First-principles data

HfZrAsP in R3m / GGA-PBEsol / enthalpy of formation -1.31 eV per atom
Ga1 N4 P1 Zn2 in I-4, (100) facet, d_slab = 4.5 Å / LDA / valence band maximum below the vacuum level 5.80 eV
Ni1 S4 V2 in P-1, Ti dopant on a vanadium site (Ti(V)), on 1 of 10 sublattice sites / optB88-vdW / density of states within about 0.4 eV of the Fermi energy 0.732 states/eV per atom
Ba1 Pd1 Sr2 in Cmcm, (001) facet, d_slab = 20.7 Å / r²SCAN / mean distance to the closest neighbouring atom 3.192 angstrom / separation of the film's two opposite outermost atomic planes 19.56 angstrom / shortest interatomic distance 3.137 angstrom
Ni4 Pt1 in I4/m / HSE / calculated VBM–CBM gap 0.00 eV
Co1 Ni2 in Immm / r²SCAN / lattice constant a 2.443 angstrom / b-axis length 3.526 angstrom / length of lattice vector c 7.353 angstrom
K1 O3 Ta1 in C2/c, Ca dopant on a K site (CaK), on 1 of 8 sublattice sites / HSE / substitutional energy -0.89 eV
Pt2GeSn in Pmmn, (100) surface, 4.0 Å film / r²SCAN / mean distance to the closest neighbouring atom 2.541 angstrom / separation of the film's two opposite outermost atomic planes 3.085 angstrom / shortest interatomic distance 2.498 angstrom
Mg2IrCuO6 in R3, neutral Cu vacancy, 40-atom cell / GGA-PBEsol / density of states within about 0.4 eV of the Fermi energy 0.604 states/eV per atom
Au8 Hf1 In4 Zr7 in Amm2 / GGA-PBEsol / longitudinal wave speed c_L in a polycrystal 4.327 km s⁻¹ / polycrystalline transverse sound velocity 2.276 km s⁻¹ / θ_D from elastic constants 280.1 K
O2 Zn1 Zr4 in P21/m, neutral Zn-site vacancy (VZn), 28-atom simulation cell / HISS / density of states within about 0.4 eV of the Fermi energy 0.382 states/eV per atom
PtIBrCl in C2 / mBEEF (remark: doubtful: it includes the strain energy of another functional's geometry) / enthalpy of formation -0.40 eV per atom
Cu2 Ni1 in P-3m1, neutral Ni-site vacancy (VNi), 27-atom simulation cell / HSE / density of states within about 0.4 eV of the Fermi energy 0.247 states/eV per atom / spin polarization around the Fermi energy -28.45 % / largest on-site spin moment 0.825 μB
Al2 As1 In3 P4 in Imm2, (010) facet, d_slab = 6.1 Å / GGA-PBEsol / valence band maximum below the vacuum level 5.14 eV
Ge1 Sn1 in P63/mmc / LDA / calculated VBM–CBM gap 0.00 eV
Au2 Nb1 in P6/mmm, Ge dopant on a Nb site (GeNb), on 1 of 9 sublattice sites / GGA-PBEsol / density of states within about 0.4 eV of the Fermi energy 0.449 states/eV per atom